First-principles data

[r2SCAN meta-GGA] Sc9Ti11Si12 (space group P-62m): shear modulus = 92 GPa, Young's modulus = 218 GPa
[HSE06 hybrid DFT] CsMg2P2Rb (space group No. 129): calculated band gap = 2.14 eV